Computed values

Fr₃FeCl₅ [I4/mcm, no. 140]; r2SCAN+U+rVV10; net magnetic moment μ: 0.44 μB per atom
NiPd(BO₃)₂ [R3̄, no. 148]; r2SCAN+U; net magnetic moment μ: 0.00 μB per atom
CoZn₆ [Fm3̄m, no. 225]; r2SCAN; net magnetic moment μ: 0.16 μB per atom
Ge₂VO₆ [P2₁/c, no. 14]; r2SCAN+U; net magnetic moment μ: 0.11 μB per atom
V₃As₂ [C2/m, no. 12]; r2SCAN; net magnetic moment μ: 0.00 μB per atom
CrMn2Ru3 [C2/c]; r2SCAN; net magnetic moment μ: 0.00 μB per atom
RbCeBe2Cl8 [R-3]; r2SCAN+U; net magnetic moment μ: 0.08 μB per atom
Y₆MgPd₂ [Immm, no. 71]; r2SCAN; net magnetic moment μ: 0.03 μB per atom
RaMnF₅ [P2₁2₁2₁, no. 19]; r2SCAN+U; net magnetic moment μ: 0.57 μB per atom
Ag₂Cr₂GeS₆ [C2/m, no. 12]; r2SCAN; net magnetic moment μ: 0.00 μB per atom
MnS₅F [P1, no. 1]; r2SCAN+rVV10; net magnetic moment μ: 0.00 μB per atom
MnAu₅Zn₄ [P4/mmm, no. 123]; r2SCAN; net magnetic moment μ: 0.43 μB per atom
Fr4CdNi3F12 [R-3m]; r2SCAN+U; net magnetic moment μ: 0.00 μB per atom
ScHfCo₂ [Fm3̄m, no. 225]; r2SCAN; net magnetic moment μ: 0.28 μB per atom
Cs₂NaNiF₆ [C2/m, no. 12]; r2SCAN+U; net magnetic moment μ: 0.10 μB per atom
ordered Hf₀.₅Zr₀.₅Co [P4/mmm, no. 123]; r2SCAN; net magnetic moment μ: 0.49 μB per atom
Ti₃Co₂Zn [P4/mmm, no. 123]; r2SCAN; net magnetic moment μ: 0.00 μB per atom
Na₃Ag₂Cl₆ [R3̄m, no. 166]; r2SCAN+rVV10; net magnetic moment μ: 0.09 μB per atom
Ca2MnPt4Ga3 [P-4m2]; r2SCAN; net magnetic moment μ: 0.00 μB per atom
FeTe [Cmme]; r2SCAN+rVV10; net magnetic moment μ: 0.00 μB per atom
Ni4PdPt [C2/m]; r2SCAN; net magnetic moment μ: 0.66 μB per atom
Y₅As₃ [P6₃/mcm, no. 193]; r2SCAN; net magnetic moment μ: 0.00 μB per atom
Zr₂Ti₄Co₃N₃ [C2/c, no. 15]; r2SCAN; net magnetic moment μ: 0.00 μB per atom
MgVCl₄ [P2/m, no. 10]; r2SCAN+U+rVV10; net magnetic moment μ: 0.00 μB per atom